Calculated properties

When the neutral Se self-interstitial in ordered PbS0.625Se0.375 (space group Pmm2) (32-atom simulation cell, with respect to the elemental phases) is calculated with HSE06 (remark: doubtful: it includes the strain energy of another functional's geometry), the ΔEf is 1.54 eV.